Calculated properties

* Na8Se3O (Pm-3m): GGA-PBEsol (remark: doubtful: the cell and its end members may not have kept one structure) enthalpy of mixing ΔH$_{mix}$ from the Fm$\bar{3}$m end members Na$_2$Se and Na$_2$O 67.18 meV atom⁻¹